FeRhPdMn [#119], external pressure of 9 GPa; PBEsol; change in volume -4.395 %
SbGaSeTe2 [#160], external pressure of 2 GPa; r2SCAN+D3(BJ); change in volume -5.434 %
ZrTiSn2Se2 [#99], external pressure of 4 GPa; r²SCAN; change in volume -3.702 %
Hf2NiCu3AlGa [#156], external pressure of 2.5 GPa; r²SCAN; change in volume -1.556 %
Ge4SnSTe4 [#166], external pressure of 1 GPa; r²SCAN; change in volume -1.792 %
TaMoRh2 [P4/mmm], at 5 GPa; r²SCAN; change in volume -1.753 %
Pb7SiC4 [P3m1], at 2 GPa; r2SCAN+rVV10; change in volume -4.157 %
AgCu3Au3In [P-6m2], at 3 GPa; r²SCAN; change in volume -2.129 %
CaRuC [P4/nmm], at 4.5 GPa; r²SCAN; change in volume -7.496 %
CsK2InBr4 [I4/mmm], at 2 GPa; HSE06; change in volume -10.46 %
C10H16O5 [#1], external pressure of 1 GPa; rVV10; change in volume -5.777 %
Ta2WMoN4 [#156], external pressure of 4 GPa; r²SCAN; change in volume -1.087 %
CS14 [R-3m], at 4 GPa; HSE06+D3; change in volume -23.47 %
Mn3Ge [#194], external pressure of 16 GPa; PBEsol; change in volume -6.350 %
Ta2TiWCo8 [#115], external pressure of 8 GPa; r²SCAN; change in volume -3.307 %
LiRhSe2 [#164], external pressure of 4 GPa; HSE06; change in volume -5.737 %